First-principles data

Q: What does r2SCAN+rVV10 give for Ti_2 supported on non-terminated Si(100) with a p(2×2) buckled-dimer structure (remark: this method missed its lab check; reactions weren't searched for, so a lower one may exist)?
A: The relative energy of the surface-bond-cleaving geometry versus the lowest-lying intact geometry is -0.78 eV.

Task: estimate the r²SCAN result for In2O3 (Ia-3) with Zr on 3.12% of the In sites (9.5×10²⁰ cm⁻³) (periodic array of neutral dopants, site beside 6 O, at the undoped r2SCAN lattice, site symmetry 2, no spin-orbit coupling) (remark: not checked against measurements; another form is close in energy, and other methods may prefer it).
Answer: cell volume times rms matrix element of the dopant potential between conduction states separated by 0.62 Å⁻¹ and lying 1.21 eV from the band edge 40 eV Å³

Task: estimate the r2SCAN-D4//ωB97X-D3(BJ) result for the vapor-phase conversion of Al(CH3)2Cl and BH3 into AlH(CH3)Cl and BH2CH3 by exchange of ligands (remark: not checked against measurements).
Answer: 298 K reaction enthalpy -9.0 kJ mol⁻¹

Q: What does r2SCAN-D4//ωB97X-D3(BJ) give for gaseous InH(OMe)2 (name: hydridodimethoxoindium) (remark: not checked against measurements)?
A: The vertical IE is 8.85 eV, the adiabatic ionization energy (rearranged cation) is 8.09 eV, the adiabatic electron affinity EA_ad is 1.15 eV and the vertical detachment energy (VDE) of the anion is 1.97 eV.

Q: What does PBEsol give for polar o-ZrO2 co-doped on the cation sublattice with La (3.12%) and Nb (3.12%) (stress-free, one quasi-random Zr30LaNbO64 cell, lowest unconstrained path found for polarization reversal in 32 formula units) (remark: not checked against measurements)?
A: The barrier height for polarization switching is 29.5 meV per formula unit.

Task: estimate the optB88-vdW//rev-vdW-DF2 result for the surface reaction CH2(ads) + O(ads) → CH(ads) + OH(ads) on Cu(111) (remark: not checked against measurements).
Answer: reaction energy with each species adsorbed separately -0.14 eV

Task: estimate the ωB97M(2) with measured sublimation enthalpies result for the reaction Ir(CH2CHCHCH2)Cp(g) + 5/8 CH3OH(g) → Ir(s) + 9/4 CH2CHCHCH2(g) + 5/8 CO(g) (remark: the same calculation in ωB97M-V missed its lab check).
Answer: reaction enthalpy ΔH at T = 298 K 1.27 eV

Q: What does rev-vdW-DF2 give for substitutional Ti on one Al site 4.7 Å below the Al-terminated θ-CuAl2(001) surface (remark: this method missed its lab check on pure metals)?
A: The substitution energy of Ti for Al relative to bulk Ti and bulk Al is -0.30 eV.